DFT results

r2SCAN gives ordered In0.25Al0.25Ga0.5P [Pmm2, no. 25] a density ρ of 3.892 g/cm³, an avg. NN distance rNN of 2.386 angstrom, a length of lattice vector a of 3.932 angstrom, a b-axis length of 7.875 angstrom, a c of 5.582 angstrom and an average nearest-neighbor distance around Ga (CN = 4) of 2.380 angstrom.

rev-vdW-DF2 gives SrAg2GaZn [Imm2, no. 44] a calculated energy band gap of 0.00 eV.

SOGGA predicts that CuCoP [P4/nmm] has a density of electronic states g(E) within roughly 0.2 eV on either side of the Fermi level of 0.755 states/eV per atom, a DOS spin polarization near EF of 4.50 % and a max. atomic spin moment ms of 0.104 Bohr magnetons.

r2SCAN gives ScGaAl2N4 [P3m1] a me* of 0.95 mₑ.